First-principles data

At the HISS level, the (11-20) surface of CaPtP [P-6m2] (22.1 Å film) shows a theoretical E_gap of 0.0 eV.